DFT results

With scalar-relativistic ωB97M-V, we obtain for an isolated pair of neutral N and Hf atoms (lowest electronic state found, relative to the separate atoms) (remark: not checked against measurements; lacks spin-orbit coupling, which matters here) an energy relative to the separated atoms at R = 1.4 Å of -1.512 eV and an energy relative to the separated atoms at R = 1.5 Å of -3.838 eV.
With HSE06 band edges on the r²SCAN+rVV10 line-up, we obtain for the short-circuited Pd/KNbO3/Pd heterostructure (tetragonal P4mm film, all layers (001)-oriented) (16 cation planes thick, ending in NbO2 below and KO above, fcc Pd strained to fit the film, abrupt single-domain model, polarized toward the top interface) (remark: this method missed its lab check; carriers spilled into the film in r2SCAN+rVV10, so barriers and fields reflect a pinned band edge, not the interface) an n-type Schottky barrier with polarisation pointing away from the interface of 0.21 eV, an electron barrier Φ_e at the interface with positive bound polarization charge of 0.74 eV, a hole Schottky barrier height with polarization pointing away from the interface of 2.70 eV and a hole SBH at the interface on the head side of the polarization vector of 2.17 eV.
Calculations on HfO2, polar orthorhombic Pca21 structure, O sublattice 3.12% vacant with no charge compensation ((111)-oriented film, +2% biaxial strain, Hf32O62 supercell) with DFT-LDA (remark: not checked against measurements) yield a cell length a of 5.226 Å, a b lattice parameter of 5.018 Å and a lattice constant c of 5.010 Å.
Calculations on the reaction Mo(MeCp)(CO)2(NO) → O* + C8H7MoNO2* (Mo(MeCp)(CO)2(NO) = dicarbonyl(methylcyclopentadienyl)(nitrosyl)molybdenum) on bare Mo(110) (1.12 nm² cell) with r²SCAN+rVV10 (remark: this method missed its lab check on barriers; the adsorbed molecule has a nearly broken bond) yield an activation barrier from the adsorbed state of 0.05 eV.
Calculations on breakdown of CH3CC already adsorbed on rhodium (111) into CH3C* and adsorbed C with harmonic transition-state theory on optB88-vdW//rev-vdW-DF2 (remark: the same calculation in rev-vdW-DF2 missed its lab check on barriers) yield a log10 of the forward rate constant in s⁻¹ at 200 °C of 5.3, a log10 of the forward rate constant in s⁻¹ at 300 °C of 6.5, a log10 of the forward rate constant in s⁻¹ at 400 °C of 7.4 and a lg(k_rev/s⁻¹) at 300 °C, site-normalised, unit coverages of 1.7.
Calculations on wurtzite-structure GaN with an overall cation-site Sc fraction of 33.3% and the dopants filling adjacent cation layers along c in turn (relaxed lattice, Ga32Sc16N48 simulation cell) with r2SCAN meta-GGA (remark: not checked against measurements) yield an ε_⊥^S (static, E ⊥ c) of 11.01 and an ε_∥(0) for E ∥ c at fixed strain of 11.89.
Calculations on the reaction O-H* + Ru(EtCp)(NC4H4) → O-Ru(EtCp)* + pyrrole (Ru(EtCp)(NC4H4) = (ethylcyclopentadienyl)(pyrrolyl)ruthenium) at a full inhibitor layer of (dimethylamino)trimethylsilane (bound by SiMe3(NMe2) + H* → SiC3H9* + C2H7N; 0.7 per nm²) on methylated amorphous SiO2 with 2.8 Si-CH3/nm² and 1.4 OH/nm² (model of SiOCH) (lateral cell area: 1.45 nm²) with optB88-vdW//r²SCAN+rVV10 (remark: not checked against measurements; from a constrained structure, not a true saddle; one patch of a glass that a learned potential made; the slab may have a lower form; the true top may be higher) yield an apparent barrier (transition state vs. separated reactants) of 0.08 eV, an activation barrier from the adsorbed state of 1.00 eV and an increase in TS energy caused by the inhibitor, relative to the uninhibited surface, each at its best site of 0.26 eV.
With binary-encounter-Bethe (BEB) theory on Hartree-Fock orbitals with an ωB97M-V threshold, we obtain for gaseous AsF2 (name: arsenic difluoride) (remark: not checked against measurements) a 10 eV total electron ionisation (EI) cross-section of 0.0746 Å², a 12 eV total electron ionisation (EI) cross-section of 0.261 Å², a 15 eV total electron ionisation (EI) cross-section of 0.534 Å², a 20 eV total electron ionisation (EI) cross-section of 1.21 Å², a 30 eV total electron ionisation (EI) cross-section of 2.74 Å² and a 50 eV total electron ionisation (EI) cross-section of 4.25 Å².
With r²SCAN+rVV10, we obtain for Gd-doped monoclinic Hf0.5Zr0.5O2 (P21/c) with Gd on 12.5% of cation sites and charge-compensating vacancies on 3.12% of O sites (epitaxially strained to the (001) plane of the polar phase at 0% biaxial strain, in its own lowest-energy orientation, single Hf14Zr14Gd4O62 SQS) a cell volume normalised by the number of cation sites of 35.24 Å3 and an average biaxial film stress σ_f (compressive negative) of -1.2 GPa.
With transition-state theory on RPBE with r²SCAN+rVV10's prefactor, we obtain for a single Cu adatom at an A-type step on Cu(111) with Sb in every other edge site (remark: the same calculation in r2SCAN+rVV10 missed its lab check on barriers; the adatom is metastable, as it's lower once it enters or rearranges the surface; the added element's arrangement is assumed) a single-path rate of terrace migration by hopping at 25 °C of 7e+10 s⁻¹.
Calculations on the reaction OH* + EtOH → OEt* + H2O (EtOH = ethanol) on Cu2O(100) with 5.6 bridging OH/nm² (model of native copper oxide) (in-plane cell area 1.43 nm², pressure of the gas 10 Pa) with transition-state theory on rev-vdW-DF2//r²SCAN+rVV10 (remark: this method missed its lab check on sticking probabilities; a lower path may exist) yield a k_B T² d ln k/dT for the reaction from the adsorbed state at 250 °C of 0.71 eV, a log10 of the surface reaction rate constant relative to the adsorbed state, k in s⁻¹, T = 250 °C of 5.2, a log10 of the reverse rate constant in s⁻¹ at 250 °C of 6.5 and a base-10 logarithm of the reactive sticking coefficient, 250 °C of -5.9.
Calculations on an unsupported 6-cation-layer HfO2 (001) slab cleaved from the antipolar Pbca phase (orientation given for a 10.0 × 5.2 × 5.0 Å bulk cell, each surface carrying 5 adsorbed H2O per 52 Å²) with r²SCAN on r²SCAN+rVV10 geometries (remark: not checked against measurements; some molecules are loosely bound and turn easily; sensitive to the arrangement of H) yield an abs. face-to-face vacuum-level offset of 0.01 eV.
With ωB97M-V//ωB97X-D3(BJ), we obtain for the gas-phase electron-impact dissociative ionization Ru(C2H4)(CO)2 + e⁻ → C2H4⁺ + Ru(CO)2 + 2e⁻ (remark: not checked against measurements) a thermochemical threshold E_th(0 K) of 11.73 eV.
With r²SCAN with HSE06 band edges, we obtain for rhenium on the silicon site (Re(Si)) in alpha-Si3N4 (Wyckoff 6c, CN = 4 (N), d_avg = 1.74 Å, growth conditions minimizing the formation energy, with μ_Re − μ_Re(element) = 0 eV and μ_Si − μ_Si(element) = -1.6 eV) (remark: an unsure finite-size correction; not checked against measurements) a formation energy at the VBM for charge state +3 of 0.92 eV, a formation energy at the VBM for charge state -3 of 18.56 eV, a formation energy at the VBM for charge state -4 of 24.37 eV and a formation energy at the VBM for charge state -5 of 30.54 eV.
With r²SCAN+rVV10, we obtain for bare RuAl(110) following nitrogen adsorption, 12.0 × 10¹⁴ cm⁻² N added (lateral cell area of 1.00 nm²) (remark: a rebuilt layer, which a real surface needn't reach; r2SCAN+rVV10's magnetism here may be an artefact) a q_Ru from Bader analysis before modification, averaged over surface Ru that will bond to 1 added N of -1.94 e, a ⟨q_Bader⟩ after modification, surface Ru coordinated by 1 added N of -0.80 e, a mean Ru–Al back-bond length before modification, for back bonds that stay intact, surface Ru bonded to 1 of the added N of 2.574 Å and a final mean length of surviving Ru–Al back bonds at surface Ru coordinated by 1 added N of 2.673 Å.
With optB88-vdW//rev-vdW-DF2, we obtain for a layer of CH3O adsorbed on the nitrogen-terminated (10-11) face of epsilon-TaN (simulation cell of 1.12 nm² in the surface plane) (remark: not checked against measurements) a ΔE_f per adsorbate at θ = 0.9 nm⁻² (ref. CH4(g), H2O(g), H2(g)) of -1.28 eV, a ΔE_f per adsorbate at θ = 1.8 nm⁻² (ref. CH4(g), H2O(g), H2(g)) of -1.29 eV, a ΔE_f per adsorbate at θ = 3.6 nm⁻² (ref. CH4(g), H2O(g), H2(g)) of -1.27 eV, a ΔE_f per adsorbate at θ = 5.4 nm⁻² (ref. CH4(g), H2O(g), H2(g)) of -1.13 eV, a ΔE_f per adsorbate at θ = 6.3 nm⁻² (ref. CH4(g), H2O(g), H2(g)) of -1.03 eV and a ΔE_f per adsorbate at θ = 7.1 nm⁻² (ref. CH4(g), H2O(g), H2(g)) of -0.95 eV.
With r2SCAN meta-GGA, we obtain for the (22-41)[1-100] symmetric tilt GB in hcp Hf (remark: may depend on the cell's size) a minimum Hf-Hf distance of 2.91 Å.
With ωB97M-V/SMD//B3LYP-D4, we obtain for the fourth transition state in the aqueous cleavage of the Sn-O bond of Sn(OH)3-OGa(OH)2(H2O) (a cluster model of an oxide of In, Ga, Zn or Sn, such as IGZO or ITO) by H3PO4 (3 further explicit waters, etchant at 1 mol/L, a path on which the metal first binds the new group; at this point: Sn-O breaks) an IAO charge on the central Sn atom of 1.99 e and an IAO charge on the leaving O of -0.91 e.
With HSE06 on r²SCAN geometries, we obtain for an O atom (bonded to 2 Ga and 1 Zn; 2.74 Å from the defect) at interstitial H (charge -1; as H on metal; nearest metals Zn at 1.6 Å, In at 1.9 Å, In at 3.0 Å, Zn at 3.3 Å and Zn at 3.3 Å) in amorphous InGaZnO_x (In/Ga/Zn molar ratio 2/2/1) (remark: such values missed their lab check; a learned potential made the glass; usually not the lowest form at this charge; includes a lasting rearrangement of the glass) a ¹⁷O QCC (C_Q) of 5.74 MHz.
Calculations on interstitial N at the metastable form of the coincidence interface of C54 TiSi2(001) with N-terminated wurtzite AlN(000-1) (interfacial area of 0.79 nm² per solute, 4:9 surface-cell matching, rotated 0.1°, strains of 2.5% and 1.9% applied to AlN, a the shortest and c the longest lattice axis) with r2SCAN meta-GGA (remark: this method missed its lab check; an idealized interface, with no sites tried inside the AlN; the clean interface may be only metastable; the conductor would break within itself first; includes a transfer of charge that parted faces wouldn't have) yield a Rice-Wang change in work of separation per solute atom, solute on the AlN fracture surface (negative if embrittling) of 1.70 eV and a ΔW_sep/A, solute on the AlN fracture surface of 0.35 J m⁻².
With DD-PBE0 on HSE06 geometries, we obtain for Al on Ga's site next to a vacancy of Ga in wurtzite GaN in P63mc (charge -1, spin 1, about C1 symmetry, nucleus: Ga with 4 N at 1.93 to 1.98 Å, 1.93 Å from the atom with the most spin) a nuclear quadrupole coupling constant (NQCC) of gallium-69 of 16.6 MHz and an integrated spin magnetization in the atom's Voronoi volume of -0.005 electrons.
Calculations on off-center N on Si's site in Rh2Si in Pnma with r2SCAN meta-GGA yield a relaxation volume in a 192-site supercell of -0.3 Å3, a minimum interatomic distance between the defect atom and Rh of 1.96 Å, a Δr(N), displacement of the defect atom from the site centre of 1.06 Å and a net atomic charge of the N defect atom from Bader analysis of -0.85 e.
Calculations on interstitial sodium (Na(i)) diffusion in Ti5Si3 in P6_3/mcm with r2SCAN meta-GGA (remark: not checked against measurements) yield a migration energy along [001] of 0.62 eV, an upper bound on the migration barrier for three-dimensional diffusion of 4.16 eV and a dissolution energy of Na at the rate-limiting saddle point (reference: bulk sodium) of 4.33 eV.
With ωB97M(2)//PBE0-D3(BJ), we obtain for the gas-phase reaction Nb(NtBu)I3 → Nb(NtBu)I2 + I (remark: not checked against measurements) a BDE at 298 K of 314.6 kJ/mol.